Computed values

Crystal & Space group & Method & Elastic constant C44 [GPa] & Poisson's ratio (Hill average) & Longitudinal speed of sound in a polycrystal [km/s] & Transverse speed of sound in a polycrystal [km/s] & Elastic Debye temperature [K] \\
\hline
W$_{4}$Rh & I4/mmm & MACE-MPA-0 (machine-learned potential) & 100.5 & 0.367 & 4.603 & 2.111 & 283.6 \\
Hf$_{3}$NbC$_{2}$N$_{2}$ & P4mm & MACE-MPA-0 (machine-learned potential) & 129.9 & 0.263 & 6.332 & 3.589 & 520.5 \\